Calculations on triclinic Au2UI8 (gold uranium iodide) [P-1, no. 2] with r2SCAN+rVV10 yield a mean atomic volume of 38.6 A^3/atom.
With r2SCAN, we obtain for orthorhombic BaMg2CrN4 (barium magnesium chromium nitride) [Pmn21, no. 31] a mean atomic volume of 14.2 A^3/atom.
With r2SCAN, we obtain for cubic intermetallic Ba4Pd3 [I-43d, no. 220] a mean atomic volume of 33.8 A^3/atom.
With r2SCAN+rVV10, we obtain for tetragonal Na2KSbSe4 [I-42m, no. 121] a mean atomic volume of 30.3 A^3/atom.